Computed values

Crystal, Symmetry, Case, Method, Remark, Result
Dion–Jacobson phase CsSr2Nb3O10, -, "neutral V(Sr) defect, simulation box of 32 atoms", CAM-B3LYP, "doubtful: the run may have ended in a false, metastable or unconverged electronic or spin state", calculated HOMO-LUMO energy gap ΔEHL 0.000 eV
InGaS3, "P61, hexagonal", "Pb(In) defect, substituted fraction x = 1/6", hybrid DFT (HSE06), doubtful: it includes the strain energy of another functional's geometry, substitution energy 1.75 eV
Zr9Mo4O3, P63/mmc, -, hybrid DFT (HSE06), -, stiffness matrix element C33 319.5 GPa; stiffness matrix element C44 75.67 GPa; isotropic Poisson ratio (VRH) 0.299
MgZn5Te6, "P3m1, trigonal", "Ga(Zn) defect (site 2 of 5), substituted fraction x = 1/15", DFT (LDA), doubtful: it includes the strain energy of another functional's geometry, substitution energy 0.71 eV